DFT results

AgTl2I3 [R-3], Br substituting for I (1-fold site), 1 in 18 by HSEsol => calculated maximum gap around the Fermi energy 2.961 eV, calculated highest occupied to lowest unoccupied eigenvalue gap 2.961 eV
Sc₂RuNi [Fm3̄m] by r2SCAN => cell length a 6.337 Å
HfTi4C5 [I4/m], Sc substituting for Ti, 1 in 12 by r²SCAN-L => DOS near EF (about ±0.4 eV) 0.170 states/eV per atom
Ba2SrIn [P4/mmm] by r2SCAN (remark: doubtful: the k-mesh, or the interpolation on it, may be too coarse) => cell length a 4.334 Å, length of lattice vector c 10.73 Å
MgIn6Sn2 [P-3m1] by SevenNet-0 (machine-learned potential) (remark: doubtful: it relaxed to a cell whose proportions differ from the given one's by over 8%) => V/N 27 Å3/atom
MnBeTe₂ [Cm] by HSE06 (remark: not the ground state) => arithmetic mean of the Voigt and Reuss shear moduli 22.41 GPa, Young's modulus (Voigt–Reuss–Hill average) 58.28 GPa, maximum local spin moment 4.663 μ_B, Poisson's ratio (Hill) 0.300, speed of sound (longitudinal, polycrystalline) 4.008 km s⁻¹, transverse acoustic velocity vT in polycrystalline form 2.142 km s⁻¹
SrPtZn [P6₃/mmc], (112̄0)-oriented surface, 8.7 Å film by r2SCAN => calculated energy band gap 0.0 eV
VNi5 [C2/m] by HISS => DOS near EF (about ±0.2 eV) 0.466 states/eV per atom
Cu2HgSnSe2Te2 [C2] by PBEsol => enthalpy of formation -0.2 eV per atom
CuCrO4 [Cmcm] by WC => DOS near EF (about ±0.4 eV) 0.422 states/eV per atom, spin polarisation of the electronic states near the Fermi level -48.79 %, maximum local spin moment 0.568 μ_B
Cu7Zn [Fm-3m], neutral C interstitial, 32-atom cell by HLE17 => DOS near EF (about ±0.4 eV) 0.245 states/eV per atom
Se₃₆S₁₇I [C2] by LDA (remark: doubtful: the moment doesn't fit the electron count, so bands are partly filled on this k-mesh) => maximum local spin moment 0.138 μ_B